orthorhombic CaRh2O4 [Pnma] (temperature: 300) was studied in DFT-r2SCAN, where its lattice thermal conductivity along c at 300 K by the Boltzmann equation in r2SCAN equals 11.14 W/(m K).

tetragonal yttrium oxyfluoride (temperature: 300) was studied in DFT-r2SCAN, where its lattice thermal conductivity along c at 300 K by the Boltzmann equation in r2SCAN equals 3.58 W/(m K).